Formula; Space group; System; Functional; Result; observed
AgTi2; I4/mmm; with +2% equibiaxial strain applied parallel to (001); GGA-PBEsol; "lattice constant a 2.957 Å; lattice constant c 11.49 Å"; unstrained AgTi2 (MoSi2 type (C11b), I4/mmm): a = 2.95 Å
Cu2InAlS4; I-4; -; GGA-PBE; "lattice constant a 5.461 Å; lattice constant c 10.90 Å"; -
Ba4Se3S5; P1; Cl substituting for S (site 4 of 5), 1 in 15; r²SCAN; "lattice constant a 4.860 Å; lattice constant b 9.224 Å; lattice constant c 9.564 Å; mean distance from the doped site to its nearest neighbour 2.879 Å; change in volume per atom -0.025 %"; -
SnGe2; P3m1; -; GGA-PBEsol; "lattice constant a 4.228 Å; lattice constant c 10.35 Å"; -